| Crystal | Symmetry | Theory | Remark | Energy to give off solid Zn [eV per Zn atom] |
|---|---|---|---|---|
| Zn3AuInO5 | P3m1 | r2SCAN meta-GGA | the crystal is unstable | 2.88 |
| BaPt3Zn2P2 | P-3m1 | r2SCAN meta-GGA | the crystal is unstable | -3.17 |